Q: What does r2SCAN-L give for NbWSiC$_{3}$ in P3m1, trigonal (+0.8% biaxial strain in the (10-10) plane)?
A: The density of states within about 0.2 eV of the Fermi level is 0.442 states/eV per atom, the energy relative to the unstrained cell is 2.002 meV/atom and the mean in-plane stress, positive in tension is 3.447 GPa.

Q: What does HSE06 give for AuCoP in P4/nmm, tetragonal (on the lattice of RhCoP)?
A: The density of states within about 0.2 eV of the Fermi level is 0.552 states/eV per atom.

Q: What does PBEsol give for CaLaNi$_{2}$Si$_{4}$ in Amm2, orthorhombic (+1% biaxial strain in the (100) plane)?
A: The density of states within about 0.2 eV of the Fermi level is 0.424 states/eV per atom, the energy relative to the unstrained cell is 2.037 meV/atom and the mean in-plane stress, positive in tension is 1.916 GPa.

Q: What does optB88-vdW give for IrO$_{2}$ in P4$_{2}$/mnm, tetragonal (+3% uniaxial strain along [001])?
A: The density of states within about 0.2 eV of the Fermi level is 0.524 states/eV per atom, the energy relative to the unstrained cell is 14.61 meV/atom and the uniaxial stress, positive in tension is 14.63 GPa.